DFT results

* Ga$_2$InY$_5$ in Fmmm, #69: r2SCAN+SOC density of states within about 0.4 eV of the Fermi level 0.833 states/eV per atom
* Al$_4$N$_2$PAs in P3m1, #156, point defect Li$_{i}$ (q = 0), supercell size: 32 atoms: r2SCAN density of states within about 0.4 eV of the Fermi level 0.124 states/eV per atom